MgCdZnSe2S (space group P1) by HISS -> orientationally averaged effective hole mass (harmonic average) 0.424 m₀, ΔE_mix vs. Cm MgCdZnSe3 and Cm MgCdZnS3 0.490 meV per atom
Ba2NiCu (space group R3m), cell parameters taken from Ba2PtCu by DFT (PBEsol) -> resistivity ρ at 300 K 43 μΩ-cm
InAl5P4Sb2 (space group P3m1) by r2SCAN meta-GGA -> unit cell dimension a 4.060 Å, c 20.19 Å, crystal density 3.557 g/cc, average nearest-neighbor distance 2.447 Å
MgHg2O3 (space group Immm) by DFT (PBEsol) -> bulk elastic modulus 107 GPa
HfZr2TiO8 (space group P-42m) by DFT (PBEsol) -> calculated band gap 3.4 eV
YScInN3 (space group I4mm), +0.8% biaxial strain in the (001) plane by WC -> calculated min. direct gap 0.653 eV
BaAlGaB2O7 (space group R3), -1.2% strain applied along the [11-20] axis by DFT (PBEsol) (remark: without LO-TO splitting) -> top zone-centre optical mode 1285 cm-1
CdHgSTe (space group Pmm2) by Stillinger-Weber (force field) -> bulk elastic modulus 49 GPa
HfNbInC (space group P-3m1) by r2SCAN+SOC -> atomic volume 17 A^3/atom
TiVMoRuN2 (space group C2) by TPSS (remark: doubtful: it includes the strain energy of another functional's geometry) -> ΔE_mix vs. Imm2 Ti2MoRuN2 and Imm2 V2MoRuN2 -6.760 meV per atom
Rb2CuAgZn2Se4 (space group C2/m) by r2SCAN meta-GGA (remark: doubtful: the cell and its end members may not have kept one structure) -> ΔE_mix vs. Cmme RbAgZnSe2 and Cmme RbCuZnSe2 -1.068 meV per atom
Hg5SSe2Te2 (space group R3m) by M05 -> calculated min. direct gap 0.796 eV
Ag4Cl3Br (space group I-42m), -1.5% strain applied along the [001] axis by DFT (PBEsol) -> strain energy per atom 0.070 meV per atom, uniaxial tensile stress (negative in compression) -0.056 GPa
LiVF6 (space group Fm-3m) by HSE06 hybrid DFT -> calculated band gap 5.0 eV
KNa2Au3As2 (space group R-3m) by PET-OMAD-S (machine-learned potential) -> C44 14.73 GPa, ν (Hill average) 0.327, longitudinal wave speed cL in a polycrystal 2.624 km s⁻¹, aggregate shear-wave velocity VS 1.330 km s⁻¹, Debye temperature from elastic constants 155.0 K
trirutile-type MgBi2O6, ε_biax = +1% in the (001) plane by r2SCAN meta-GGA -> strain energy per atom 1.727 meV per atom, average in-plane stress (tensile positive) 2.157 GPa